{"formula": "monoclinic hafnium oxide", "sg": "P21/c", "case": "Mg-W pair (Mg_Hf–W_Hf), charge -1, spin 1/2, about C1 symmetry, nucleus: O with 3 Hf at 2.15 to 2.26 Å and 1 W at 2.17 Å, 2.17 Å from the atom with the most spin", "xc": "DD-PBE0 on HSE06 geometries", "Fermi contact hyperfine coupling a_iso of ¹⁷O [MHz]": -2.23, "anisotropic ¹⁷O hyperfine coupling constant b (A∥ = a + 2b) [MHz]": -4.54, "¹⁷O NQCC [MHz]": -2.09, "spin-up minus spin-down electron count in the atom's Voronoi cell [electrons]": 0.037}